We ran r2SCAN+rVV10 on the neutral K vacancy in K2SrZn2S4 (potassium strontium zinc sulfide) in C2/m (27 atoms/cell) (remark: doubtful: the moment doesn't fit the electron count, so bands are partly filled on this k-mesh) and found that its net spin magnetic moment per cell is 0.549 μ_B and its largest local spin magnetic moment μ_spin is 0.070 μ_B.
When a neutral As vacancy in MgRh6SiAs3 in P-6m2 (33-atom cell) is calculated with SG4, the DOS within ~0.4 eV of E_F is 0.499 states/eV per atom.
We ran DFT (r2SCAN) on the (10-10) surface of TiNbFe4 in P-3m1 (4.0 Å film) (remark: doubtful) and found that its net magnetization is 1.28 μB per atom.
We ran DFT (PBEsol) on the neutral Lu vacancy (next to 2 S and 4 Se) in Lu4Se3S in Pm-3m (32 atoms/cell) and found that its DOS within ~0.4 eV of E_F is 0.413 states/eV per atom.
We ran DFT (r2SCAN) on a (100) slab of Hf-Ni-Cu compound HfNi2Cu in I4/mmm (film thickness 5.6 Å) and found that its surface energy γ is 2.32 J m-2.
We ran DFT (r2SCAN) on a (100) slab of Ba-Rh-Ir-Sn compound BaRhIrSn2 in P4/nmm (film thickness 4.6 Å) and found that its ⟨d_NN⟩ is 2.712 Å, its film thickness (nucleus to nucleus) is 3.163 Å and its closest atom–atom distance is 2.627 Å.
We ran HISS on a (110) slab of Heusler ScCu2Ga (film thickness 10.8 Å) and found that its work function φ is 3.97 eV.
We ran MS0 on a (100) slab of Fr2SnI4 (francium tin iodide) in I4/mmm (film thickness 6.1 Å) and found that its ionization potential is 4.76 eV.
When Pt substituting for Ag in Au2AgSn in P4/mmm (1 in 8) is calculated with AM05, the DOS within ~0.4 eV of E_F is 0.304 states/eV per atom.
When Mg3Ru3Ga2B (magnesium ruthenium gallium boride) in P-62m is calculated with rev-vdW-DF2, the DOS within ~0.4 eV of E_F is 0.535 states/eV per atom.
When a (010) slab of La6SbBi5 in C2/m (film thickness 20.8 Å) is calculated with r2SCAN+D4 (remark: doubtful: it includes the strain energy of another functional's geometry), the surface energy γ is 1.02 J m-2.
We ran DFT (r2SCAN) on CsHSe in R3m and found that its conduction-band effective mass is 0.36 m_0.